First-principles data

Crystal, Space group, System, Functional, Remark, Result
W2Fe3V3Zr2Hf2, #160, -, DFT (PBEsol), -, E_f -0.15 eV/atom
Zn3SSeTe, #44, "neutral S vacancy (V_S), 30-atom supercell, elemental reference states", SevenNet-l3i5 (machine-learned potential), -, formation enthalpy 3.40 eV
Au3InSbBi (010) surface, #11, 6.1 Å thick film, GAM, doubtful: it includes the strain energy of another functional's geometry, E_surf 0.22 J/m2
AlFe2Si, #123, "Mn atom occupying a Fe lattice site (Mn_Fe), sublattice concentration 1/16", DFT (PBEsol), -, substitution energy E_sub 0.29 eV
Hf2Sb, #139, "Si atom occupying a Sb lattice site (Si_Sb), sublattice concentration 1/16", vdW-DF2, doubtful: it includes the strain energy of another functional's geometry, substitution energy E_sub -0.01 eV
CoScCa3O6, #167, "Sn atom occupying a Co lattice site (Sn_Co), sublattice concentration 1/4", DFT (r2SCAN), -, net magnetic moment of the simulation cell (spin only) 6.999 μB; largest single-site spin moment (m_max) 2.798 μB
VTi3Te6, #148, "neutral Ti vacancy (Vac_Ti) (6-fold site), 30 atoms/cell", PBEsol+DMFT, -, largest lasting magnetic moment of any d shell in the paramagnetic regime 2.735 μB; maximum instantaneous local moment of a d shell 3.006 μB
InSc3S6, #146, "As atom occupying a S lattice site (As_S) (site 2 of 2), doped with 16.7% arsenic", r²SCAN+rVV10, -, calculated gap between the highest occupied and lowest unoccupied levels 0.158 eV
CuAl2-type NiTa2, -, "Bi atom occupying a Ta lattice site (Bi_Ta), sublattice concentration 1/16", PET-OMat-S (machine-learned potential), -, substitution energy E_sub 1.63 eV
PbLiCsSe2 (110) surface, #12, 8.6 Å thick film, DFT (LDA), -, EA 1.95 eV
CuRu2Ti3, #123, "neutral Ti antisite on the Cu site (Ti_Cu), 24-atom supercell, elemental reference states", hybrid DFT (HSE06), doubtful: it includes the strain energy of another functional's geometry, formation enthalpy 1.09 eV
PdIrSi2, #26, -, MACE-MPA-0 (machine-learned potential), -, frequency of the lowest Γ-point optical mode (negative values denote imaginary frequencies) 67.17 cm⁻¹
Al5NP4, I-4, "neutral Al vacancy (next to 4 P), 30-atom cell, from the pure elements", rMS-RPBEl, doubtful: it includes the strain energy of another functional's geometry, formation enthalpy 4.76 eV
Al5GaSi6P6, Cm, -, DFT (PBEsol), -, E_f -0.32 eV/atom
AlGaCu, #129, "neutral Ga vacancy (V_Ga), 24-atom supercell, elemental reference states", hybrid DFT (HSE06), doubtful: it includes the strain energy of another functional's geometry, formation enthalpy 1.50 eV
InYSe3, #156, -, DFT (LDA), -, harmonic mean of the directional hole effective masses 0.440 mₑ